Simulation summary

cubic ordered Ba0.5Ca0.5Zr0.5Ti0.5O3 in F-43m, #216 | r2SCAN (remark: doubtful: the cell and its end members may not have kept one structure) | formation energy referenced to the Fm-3m phases of Ba2ZrTiO6 and Ca2ZrTiO6: 11.91 meV atom⁻¹